| Crystal | Space group | Case | Functional | Remark | Result |
|---|---|---|---|---|---|
| O at an interstitial site in amorphous In-Ga-Zn oxide (In:Ga:Zn = 5:1:6 at. ratio) | - | at a site where it rests at charge 0 as a peroxide ion, with O bonded to In at 2.17 Å, Zn at 2.21 Å, In at 2.55 Å, and O bonded to In at 2.13 Å, In at 2.38 Å, In at 2.41 Å | HSE06 | a learned potential made the glass; not checked against measurements, and a related check on crystals missed; one site in one model | (2-/0) CTL above the VBM 1.32 eV |
| In3AlAs4 | P-43m | platinum interstitial, chemically ordered alloy | G0W0@r2SCAN + r2SCAN+rVV10 relaxation energies | a lower state may be missing; spin-orbit coupling matters here, and is left out; less sure for a partly filled d or f shell; not converged with the cell's size; not checked against measurements | (0/+) CTL above the VBM 0.31 eV |
| interstitial Zr impurity in hydrogenated silicon nitride dielectric (amorphous SiN:H, [H] = 20 at.%) | - | lowest-energy site per supercell, averaged over supercells | HSE06 on r2SCAN geometries | not checked against measurements; the glass is a bond-switching model; the guest binds to a flaw of the glass in some cells | (0/2+) CTL above the VBM 2.25 eV |
| added Cr atom in a-SiCN:H (H content 39 at.%) | - | lowest-energy site per supercell, averaged over supercells | DD-PBE0 on r2SCAN geometries | not checked against measurements; the glass is a bond-switching model | (+/2+) CTL above the VBM 2.13 eV; (0/+) CTL above the VBM 2.68 eV |
| rhombohedral dibismuth tritelluride | R-3m | substitutional cadmium impurity at the bismuth site | DD-RSH-CAM + a hydrogenic model with r2SCAN's band mass | spin-orbit coupling matters here, and is left out; this method missed its lab check | (-/0) CTL above the VBM 0.00 eV; (-/0) CTL below the CBM 0.70 eV |
| Ir atom inserted into amorphous ZrO2 | - | lowest-energy site per supercell, averaged over supercells | DD-PBE0 on r2SCAN geometries | not checked against measurements; a learned potential made the glass | (+/3+) CTL above the VBM 3.03 eV; (-/+) CTL above the VBM 3.75 eV |
| ZnO (zinc monoxide) | - | fluorine-hydrogen pair (F_O–H_i), total magnetic moment 1 μB for q = +1 and 0 μB for q = 0 | HSE06 | one charge is never the lowest (negative U); the pair isn't bound at some charges | (0/+) CTL above the VBM 1.18 eV; (0/+) CTL below the CBM 1.36 eV |
| 4H-carborundum | P63mc | substitutional arsenic impurity at the silicon site neighboring a substitutional vanadium impurity at the silicon site, Si(h) and Si(k) sites, total magnetization 0 μ_B (q = +2) and 1 μ_B (q = +1) | DD-r2SCAN | the pair isn't bound at some charges | (+/2+) CTL above the VBM 0.70 eV; (+/2+) CTL below the CBM 2.80 eV |
| c-boron nitride | - | carbon-magnesium pair (C_B–Mg_B), lowest-energy configuration for each charge state | HSE06 | not checked against measurements | (0/+) CTL above the VBM 0.08 eV; dε(+1/0)/dP, referenced to the VBM 0 meV/GPa; pressure coefficient of the (+1/0) transition level relative to the conduction band, as depth below the CBM 3 meV/GPa |
| C | Fd-3m | Cd on C's site, net spin 1 μB at charge -1 and 0 μB at charge -2 | DD-r2SCAN | - | (2-/-) CTL above the VBM 3.66 eV; (2-/-) CTL below the CBM 1.93 eV |
| rhombohedral lanthanum aluminium oxide | R-3c | substitutional magnesium impurity at the aluminum site | HSE06 | r2SCAN misplaces the host's 4f levels; a lower state may be missing; a charge may not be stable; the host's gap may be too narrow; not checked against measurements | (-/0) CTL above the VBM 0.35 eV; (-/0) CTL below the CBM 5.13 eV |
| B1 lead monosulfide | - | substitutional iodine impurity at the sulfur site | r2SCAN+rVV10 with HSE06 band edges + a hydrogenic model with r2SCAN's band mass | spin-orbit coupling matters here, and is left out; this method missed its lab check | (0/+) CTL above the VBM 0.80 eV; (0/+) CTL below the CBM 0.00 eV |